First-principles data

Task: estimate the DFT (r2SCAN) result for the (001) surface of TiIrSi (space group #62) (top layer Ti, then Si).
Answer: direction-averaged surface stress (tensile positive) 2.8 N/m

Q: What does DFT (r2SCAN) give for the (101) surface of Zr4N5 (space group #12) (top layer Zr, then Zr and 5 N)?
A: The direction-averaged surface stress (tensile positive) is 0.1 N/m.